Simulation summary

r2SCAN+rVV10 gives LiPtIn4 (space group No. 140) a crystal elongation from the Wulff construction of 1, a particle flatness (Wulff model) of 1.04, a fraction of the Wulff shape covered by the predominant {hkl} family of 30 %, a mean specific surface energy of the Wulff polyhedron of 0.84 J/m^2, a formation energy of a 5 nm nanoparticle of -0.274 eV atom⁻¹ and a sphericity of the equilibrium crystal shape of 0.98.
G0W0 from r2SCAN predicts that Bi5Nb3O15 (space group Pnc2) has a calculated G₀W₀ gap of 2.85 eV.
the study of adsorption in HSE06 (starting from r2SCAN's structures) gives a (010) slab of β-ZnMoO4 a HSE06 adsorption energy of CO of -0.18 eV, a HSE06 adsorption energy of H2O of -0.58 eV and an E_ads(CO) − E_ads(H2O) (HSE06) of 0.40 eV.
DFT-r2SCAN gives VBO4 (space group No. 82) an O vacancy formation energy E_vac at the surface of 3.69 eV.
DFT-r2SCAN gives MnFeAl4 (space group P4/mmm) a theoretical density of 4.54 g/cc, an energy relative to the most stable decomposition products of 35 meV atom⁻¹, a cohesive energy Ec of 3.93 eV atom⁻¹ and a total DOS at the Fermi energy of 0.21 per eV per atom.
r2SCAN+rVV10 gives SrScPt (space group No. 129) a shear modulus of 13 GPa and a Young's modulus E of 36 GPa.
r2SCAN+rVV10 predicts that a (010) slab of Ta4SiTe4 (space group No. 55) has an electron work function of 4.87 eV.
DFT-r2SCAN gives Tb5Zn4In (space group No. 123) a formation energy from the elements of -0.44 eV atom⁻¹.
DFT-r2SCAN predicts that V12Al3C8 (space group No. 193) has a formation energy from the elements of -0.64 eV atom⁻¹.
DFT-HSE06 gives PbVTeO6 (space group P-31c) a calculated Eg (direct) of 2.85 eV.
DFT-r2SCAN predicts that interstitial Li in Ti2CN (space group R-3m) has a Li–host binding energy for a single guest atom of -3.82 eV, an insertion voltage for a single Li atom of -3.82 V, a volume occupied by a single inserted Li atom of 8.5 Å³ and a difference in total cell magnetic moment (with minus without one interstitial Li atom) of 0.00 μ_B.
DFT-r2SCAN predicts that Hf2Co2Zn (space group Immm) has a bulk modulus B of 155 GPa.
HSE06+D3 predicts that Tl2SnCl4F2 (space group No. 139) has a formation energy from the elements of -1.60 eV atom⁻¹.
DFT-r2SCAN predicts that LuFe2Co (space group No. 166) has a formation energy from the elements of -0.13 eV atom⁻¹.
DFT-HSE06 gives Ir8As23N (space group Pm) a calculated E_gap of 0.28 eV.
DFT-r2SCAN predicts that a (10-10) slab of Ta5Si3N (space group No. 193) has an electron work function of 4.80 eV.
DFT-r2SCAN gives the (101) surface of La27Pt17Sn (space group P1) a surface energy per unit area of 0.82 J/m^2.
r2SCAN+D4 predicts that alpha-GeSe (space group No. 62) has an E_exf of 26.8 meV Å⁻², a monolayer ionization potential of 5.029 eV, a net sheet magnetisation of a free-standing layer of 0 μB per nm², a calculated difference between the minimum direct gap and the fundamental band gap of the freestanding monolayer of 0.26 eV and a calculated band gap shift of the free-standing single layer relative to the bulk of 0.61 eV.
DFT-r2SCAN predicts that TaFeB (space group No. 189) has a minimum swap energy ΔE_swap over pairs of unlike atoms of 3.52 eV.
DFT-r2SCAN predicts that a (107) slab of MoSi2-type Hf2Cu has a surface energy per unit area of 2.09 J/m^2.
DFT-r2SCAN predicts that Ti2MoCu (space group No. 123) has a theoretical density of 7.03 g/cc, an energy relative to the most stable decomposition products of 8 meV atom⁻¹, a cohesive energy Ec of 4.85 eV atom⁻¹ and a total DOS at the Fermi energy of 0.91 per eV per atom.
r2SCAN+rVV10 gives Sc2Hf3Ge4 (space group No. 14) a net spin moment of 0.00 Bohr magnetons per atom.
DFT-r2SCAN predicts that the (001) surface of CsCu4Se3 (space group P4/mmm) has an electron work function of 1.36 eV.
DFT-r2SCAN predicts that a (10-14) slab of Y4SeS2 (space group No. 166) has a surface energy per unit area of 0.93 J/m^2.